Simulation summary

At the DFT (PBEsol) level, PrRbO2 in R-3m, rhombohedral shows a density of states within about 0.2 eV of the Fermi level of 1.456 states/eV per atom, a mean Fermi velocity of 0.622 10⁵ m/s, a spin polarisation near the Fermi level of 100 % and a largest spin moment on one atom of 1.872 μB.
At the rSCAN level, MgSiBi2 in P4/mmm, tetragonal shows a density of states within about 0.2 eV of the Fermi level of 0.494 states/eV per atom and a mean Fermi velocity of 9.313 10⁵ m/s.